First-principles data

Task: estimate the PBEsol result for diffusion of the interstitial B along the coincidence interface of Al3Sc(111) with Ta-terminated WC-type TaN(0001) (1:4 coincidence cell, rotation angle 0°, TaN strained by -1.6% and -1.6%) (remark: the same calculation in r2SCAN missed its lab check; an idealized interface).
Answer: E_segr vs the same defect in bulk Al3Sc (<0 = bound) -0.91 eV

Task: estimate the RPBE result for diffusion of the pair of substitutional Mo and a vacancy on Al sites along the Σ3 (112)[1-10] symmetric tilt grain boundary in L12 Al3Sc (remark: not checked against measurements).
Answer: E_segr vs the same defect in bulk Al3Sc (<0 = bound) -1.06 eV